Calculated properties

When neutral gallium on the arsenic site (Ga_As) (site 1 of 6) in trigonal GaAl5As6 (space group P3m1) (48-atom supercell) is calculated with HSE03 (remark: doubtful), the net spin magnetization integrated over the cell is 0.500 μ_B and the maximum site-projected spin moment is 0.102 μ_B.

When MgZnSe2 (space group P3m1) is calculated with PET-OMat-S+D3(BJ) (machine-learned potential), the G_VRH is 19.02 GPa, the Young's modulus (Voigt–Reuss–Hill average) is 51.18 GPa, the C11 is 82.65 GPa, the C12 is 44.98 GPa, the C13 is 36.42 GPa and the C33 is 96.28 GPa.

When a neutral Ge-on-Sn antisite in GeSiCSn (space group P3m1) (36-atom cell) is calculated with GGA-PBEsol, the mean density of states in a window of roughly ±0.4 eV centred on E_F is 0.105 states/eV per atom.

We ran GGA-PBEsol on zinc-blende BP (space group F-43m) and found that its calculated band-gap energy is 1.1 eV. Experiment gives it a band gap of 2.0 eV (298 K).

We ran DFT-LDA on ruthenium on the iron site (Ru_Fe) in rhombohedral FeNiAs4 (space group R-3m) (1 in every 4 substituted) and found that its mean density of states in a window of roughly ±0.4 eV centred on E_F is 0.562 states/eV per atom.

We ran GGA-PBE on a sheet of Si2Ge2H and found that its ionization potential is 4.3 eV.

When rhombohedral TiNiSi4 (space group R-3m) is calculated with PET-OMat-S (machine-learned potential), the G_VRH is 63.89 GPa, the Young's modulus (Voigt–Reuss–Hill average) is 163.1 GPa, the C11 is 188.5 GPa, the C12 is 94.90 GPa, the C13 is 72.77 GPa and the C33 is 236.2 GPa.

When a neutral Zn vacancy (site 1 of 3) in MgZnO2 (space group P3m1) (48-atom cell) is calculated with r²SCAN+D3(BJ), the net spin magnetization integrated over the cell is 1.991 μ_B and the maximum site-projected spin moment is 0.192 μ_B.

When a neutral Nb vacancy in HfNbN2 (space group Pmma) (32-atom cell) is calculated with r²SCAN+SOC, the mean density of states in a window of roughly ±0.4 eV centred on E_F is 0.378 states/eV per atom.

We ran HSE06@PBE on the (10-10) surface of w-BN (space group P63mc) (15.5 Å film) and found that its ionization potential is 7.3 eV.

When selenium on the oxygen site (Se_O) in rhombohedral Hf3O (space group R-3c) (1 in every 8 substituted) is calculated with DFT-LDA (remark: doubtful: it includes the strain energy of another functional's geometry), the substitution energy is 6.1 eV.

When a (11-20)-oriented trigonal FeCoNi surface (space group P3m1) (t_film = 6.3 Å) is calculated with r²SCAN+rVV10 (remark: doubtful: it includes the strain energy of another functional's geometry), the surface formation energy is 2.7 J/m^2.